Simulation summary

With ωB97X-D3(BJ), we obtain for gaseous Zr(NMe2)2(OH)2⁺ (doublet, cation of: bis(dimethylamido)dihydroxozirconium) a highest net Hirshfeld spin carried by any one N(CH3)2 ligand of 0.87 and a spin population on each coordinated hydroxide from Hirshfeld analysis of 0.00.